Calculated properties

At the HSE06+D3 level, carbon dioxide (CO$_2$) [P4$_2$/mnm] (started as P42/mnm) shows an energy relative to the Pa-3 structure of 6.77 meV/atom.